Calculations on AgPd$_5$P in P4/mmm, tetragonal (r²SCAN geometry) with HSE06 + Boltzmann transport with a constant mean free path (remark: the same calculation in r2SCAN missed its lab check) yield an apparent carrier density from the size of the mean Hall coefficient at 295 K of 3.95 ×10²² cm⁻³ and a Hall mobility at 295 K per nm of mean free path of 1.17 cm²/(V s).
Calculations on PdIn in Pm-3m (r2SCAN structure) with LAK + Boltzmann transport with a constant mean free path (remark: the same calculation in r2SCAN missed its lab check) yield an apparent carrier density from the size of the mean Hall coefficient at 295 K of 9.15 ×10²² cm⁻³ and a Hall mobility at 295 K per nm of mean free path of 0.748 cm²/(V s).
With r2SCAN+SOC + Boltzmann transport with a constant mean free path, we obtain for La$_2$Li$_2$Ge$_3$ in Cmcm, orthorhombic (r2SCAN cell and atomic positions, with b > c > a) (remark: the same calculation in r2SCAN missed its lab check; so anisotropic that a polycrystal's value can lie far from the mean) an apparent carrier density from the size of the mean Hall coefficient at 295 K of 0.683 ×10²² cm⁻³ and a Hall mobility at 295 K per nm of mean free path of 1.14 cm²/(V s).
Calculations on Al$_2$Zn$_2$Ca in I4/mmm, tetragonal (r²SCAN geometry) with LAK + Boltzmann transport with a constant mean free path (remark: the same calculation in r2SCAN missed its lab check) yield an apparent carrier density from the size of the mean Hall coefficient at 295 K of 3.90 ×10²² cm⁻³ and a Hall mobility at 295 K per nm of mean free path of 1.36 cm²/(V s).